According to DFT-r2SCAN, LuB2C [Pbam, #55] has a states at the Fermi level per eV per atom of its element (Lu 5d) of 0.36, a states at the Fermi level per eV per atom of its element (Lu 4f) of 0.006, a states at the Fermi level per eV per atom of its element (B 2p) of 0.12 and a states at the Fermi level per eV per atom of its element (C 2p) of 0.075.

At the DFT-r2SCAN level, Ca3Pt2Ag [Cmmm, #65] shows a states at the Fermi level per eV per atom of its element (Ca 3d) of 0.23, a states at the Fermi level per eV per atom of its element (Pt 5d) of 0.088 and a states at the Fermi level per eV per atom of its element (Ag 4d) of 0.019.

According to DFT-r2SCAN, Ti2CrCo [P4/mmm, #123] has a states at the Fermi level per eV per atom of its element (Ti 3d) of 0.69, a states at the Fermi level per eV per atom of its element (Cr 3d) of 1.11 and a states at the Fermi level per eV per atom of its element (Co 3d) of 0.38.

At the DFT-r2SCAN level, AuSn2As [R-3m, #166] shows a states at the Fermi level per eV per atom of its element (Au 5d) of 0.061, a states at the Fermi level per eV per atom of its element (Sn 5s) of 0.081, a states at the Fermi level per eV per atom of its element (Sn 5p) of 0.30, a states at the Fermi level per eV per atom of its element (As 4s) of 0.032 and a states at the Fermi level per eV per atom of its element (As 4p) of 0.22.